First-principles data

Crystal	Space group	Case	Method	Result	experiment
A15 trichromium silicide	-	Ge substitutional on Cr, 1/24 substitution	r2SCAN	a-axis lattice constant 4.497 Å; mean distance between the dopant and its 14 nearest neighbours 2.640 Å; relative change in volume per atom 1.124 %	-
Ir5Sn7	I4mm	-	r2SCAN	a-axis lattice constant 8.579 Å; length of lattice vector c 6.500 Å	-
AlB3N3As	Pm	S substitutional on N (site 3 of 3), 1/12 substitution	r2SCAN	a-axis lattice constant 5.064 Å; lattice parameter b 2.762 Å; length of lattice vector c 6.090 Å; mean distance between the dopant and its 3 nearest neighbours 1.827 Å; relative change in volume per atom 3.246 %	-
2H-tungsten diselenide	P63/mmc	Pt substitutional on W, with 25% platinum	r²SCAN+rVV10	a-axis lattice constant 3.339 Å; length of lattice vector c 13.12 Å; mean distance between the dopant and its 6 nearest neighbours 2.537 Å; relative change in volume per atom 1.645 %	-
FeCo11	C2	C substituting for Co (site 4 of 4), 1 in 33	r2SCAN	a-axis lattice constant 7.435 Å; lattice parameter b 4.292 Å; length of lattice vector c 8.500 Å; mean distance between the dopant and its 12 nearest neighbours 2.563 Å; relative change in volume per atom 0.978 %	-
UCoSn	P-62m	-	PBEsol	a-axis lattice constant 6.929 Å; length of lattice vector c 3.995 Å; density 12.47 g cm⁻³; average nearest-neighbor distance 2.723 Å; shortest interatomic contact 2.641 Å	a = 7.145, c = 4.001 Å (Fe2P type, X-ray diffraction)
InAlO2	R-3m	Si substitutional on Al, 1/7 substitution	r2SCAN	a-axis lattice constant 2.886 Å; length of lattice vector c 19.75 Å; mean distance between the dopant and its 6 nearest neighbours 1.828 Å; relative change in volume per atom 1.316 %	-
MnFe4B2P	Fmmm	Re substitutional on Mn, 1/4 substitution	PBEsol	a-axis lattice constant 7.729 Å; lattice parameter b 7.739 Å; length of lattice vector c 10.04 Å; mean distance between the dopant and its 4 nearest neighbours 2.219 Å; relative change in volume per atom 1.527 %	-
SbGaO2Se	P4mm	-	PBEsol	a-axis lattice constant 3.753 Å; length of lattice vector c 5.795 Å; density 6.152 g cm⁻³; average nearest-neighbor distance 2.132 Å; average distance between each Se atom and its closest neighbour 2.344 Å	-
BaMg2Ag2Ga2	R-3m	Zn substitutional on Ga, 1/8 substitution	r2SCAN	a-axis lattice constant 4.575 Å; length of lattice vector c 26.98 Å; mean distance between the dopant and its 7 nearest neighbours 2.783 Å; relative change in volume per atom -0.024 %	-
Nb5Si3	Fmmm	Ga substituting for Si (9-fold site), 1 in 12	r2SCAN	a-axis lattice constant 9.325 Å; lattice parameter b 9.326 Å; length of lattice vector c 11.90 Å; mean distance between the dopant and its 9 nearest neighbours 2.625 Å; relative change in volume per atom 0.432 %	-
La2ScInO6	P21/c	Zr substitutional on In, 1/4 substitution	r2SCAN	a-axis lattice constant 8.177 Å; lattice parameter b 5.720 Å; length of lattice vector c 5.872 Å; mean distance between the dopant and its 6 nearest neighbours 2.115 Å; relative change in volume per atom 0.202 %	-
ZrCo2BSi	I4mm	Al substituting for B, 1 in 5	r2SCAN	a-axis lattice constant 3.651 Å; length of lattice vector c 9.118 Å; mean distance between the dopant and its 5 nearest neighbours 2.272 Å; relative change in volume per atom 3.916 %	-
RuPt4NiSi4	Pm	-	r2SCAN	a-axis lattice constant 3.191 Å; lattice parameter b 7.343 Å; length of lattice vector c 6.296 Å; density 12.24 g cm⁻³; average nearest-neighbor distance 2.436 Å; average bond length from Ru to its 9 closest atoms 2.594 Å	-
WGeSi	Fmm2	Ni substituting for Si (site 2 of 3), 1 in 12	r2SCAN	a-axis lattice constant 4.605 Å; lattice parameter b 4.605 Å; length of lattice vector c 24.14 Å; mean distance between the dopant and its 10 nearest neighbours 2.636 Å; relative change in volume per atom -0.103 %	-
calcite-type iron borate	-	Mn substitutional on Fe, 1/8 substitution	r2SCAN	a-axis lattice constant 4.619 Å; length of lattice vector c 14.44 Å; mean distance between the dopant and its 6 nearest neighbours 1.992 Å; relative change in volume per atom -0.271 %	-